Formula	Space group	Case	Theory	Result
Ta3NbSe8	R-3m	-	BEEF-vdW	density of states within about 0.4 eV of the Fermi level 0.528 states/eV per atom
Cs$_2$NaAlBrF$_5$	I4mm	-	r2SCAN meta-GGA	mean electronic relative permittivity 2.270; long-wavelength refractive index (mean over directions) 1.507; birefringence (extraordinary less ordinary index) -0.025
TaV$_3$CN	Cm	-	DFT (PBEsol)	shear modulus (Hill average) 136.1 GPa; Young's modulus (Hill average) 344.7 GPa; Poisson's ratio (Hill average) 0.267; longitudinal speed of sound in a polycrystal 6.955 km/s; transverse speed of sound in a polycrystal 3.923 km/s; elastic Debye temperature 579.6 K
VMo	P4/mmm	SL with (m, n) = (3, 3)	DFT (PBEsol)	elastic Debye temperature 413.7 K